Calculated properties

Crystal  Symmetry  Functional  Result
Ni₃Bi₂Se₂  C2/m  DFT (r2SCAN)  total magnetic moment per atom 0.00 Bohr magnetons per atom
BaSn₂P₂  P4₂mc  DFT (r2SCAN)  mass per unit volume 4.79 g/cc; ΔE vs. competing phases 58 meV atom⁻¹; cohesive energy per atom 3.62 eV/atom
Rh3Pb3Sn4  Im-3m  DFT (r2SCAN)  cell volume per atom 22.1 Å³/atom
YRh₃B₂  P6/mmm  r2SCAN+rVV10  total magnetic moment per atom 0.00 Bohr magnetons per atom
ThHf(CN2)N2  P3m1  hybrid DFT (HSE06)  theoretical bandgap energy 3.21 eV
BaGaSnH  P3m1  hybrid DFT (HSE06)  theoretical bandgap energy 0.82 eV
Na₃HgTl  R3m  phonons alone in PBEsol, at 300 K  electron MFP at 300 K 6.0 nm
Sr₂(TeO₃)Br₂  P1  DD-r2SCANH with spin-orbit coupling  theoretical bandgap energy 6.41 eV
ScTi₂B₆  P6/mmm  r2SCAN, fully quasi-harmonic  orientationally averaged coefficient of linear thermal expansion α_L at 300 K from fully quasiharmonic r²SCAN calculations 5.4 ×10⁻⁶ K⁻¹
ThBiSb  I4/mmm  linear response in r2SCAN  λ_ep (r2SCAN) 0.25
LiBi2O5  C2/c  DFT (r2SCAN)  ΔE_f -1.17 eV/atom
LiSrMoN₃  Pna2₁  DFT (r2SCAN)  mass per unit volume 4.04 g/cc; ΔE vs. competing phases -27 meV atom⁻¹; cohesive energy per atom 4.82 eV/atom